Simulation summary

- GeSi4C5 in I-4m2, on the lattice of SnSi4C5: DFT-r2SCAN m_h* (harmonic average over directions) 0.431 m_0
- LaPb2TaO6 in Pmm2: DFT-r2SCAN (remark: doubtful) m_h* (harmonic average over directions) 0.987 m_0
- BaSrZr2O6 in Pmm2, +3% uniaxial strain along [001], other dimensions held: DFT-PBEsol (remark: doubtful) m_h* (harmonic average over directions) 2.333 m_0
- low cristobalite (silica), +3.38% shear strain between [110] and [001]: DFT-PBEsol m_h* (harmonic average over directions) 1.808 m_0, energy relative to the unstrained structure 3.787 meV atom⁻¹, τ_shear 2.401 GPa
- InAsO4 in P3121: DFT-PBEsol (remark: doubtful) m_h* (harmonic average over directions) 5.545 m_0
- SnSi3O8 in C2/m: DFT-r2SCAN m_h* (harmonic average over directions) 1.337 m_0
- CdZn3S4 in P3m1, -1% biaxial strain in the (0001) plane: TPSS m_h* (harmonic average over directions) 0.527 m_0
- lead selenide (PbSe), ultrathin sheet: PW91 m_h* (harmonic average over directions) 0.132 m_0